Within revPBE+D3(BJ), ZnCuF3 in Cmcm (at 16 gigapascals) is found to have a computed band gap of 0.0 eV.
Within RPBE, ordered In0.5Al1.5O3 in R3 is found to have a computed band gap of 3.6 eV.
ordered W0.25Mo0.75SeTe in P3m1 was studied in DFT-LDA, where its computed band gap equals 0.4 eV.
1T-HfS2 was studied in PBE+D3(BJ), where its computed band gap equals 0.8 eV. Measurements on it find a band gap of 1.96 eV (n-type).
Within PBE0@PBE, InGaSe2 in R3m (on the lattice of InGaS2) is found to have a computed band gap of 1.9 eV.
ordered Cd0.5Zn0.5S in R3m ((0001) in-plane biaxial strain of -3%) was studied in HSE06@PBE, where its computed band gap equals 2.2 eV.
Within r2SCAN meta-GGA, Zr2CaPbO6 in I-42m is found to have a computed band gap of 3.8 eV.
InAl5N6 in P-3m1 was studied in PBE+D3, where its computed band gap equals 3.2 eV.
Within HSE06 hybrid DFT, ordered Mg0.5Cd0.25Zn0.25O in P4/mmm is found to have a computed band gap of 1.8 eV.
AlWZrC in P-6m2 was studied in rSCAN, where its computed band gap equals 0.0 eV.
Within DFT-LDA, B8N7Sb in Fmm2 is found to have a computed band gap of 0.8 eV.
Within DFT (PBE), VReIr6 in P-6m2 (+1.5% biaxial strain in the (10-10) plane) is found to have a computed band gap of 0.0 eV.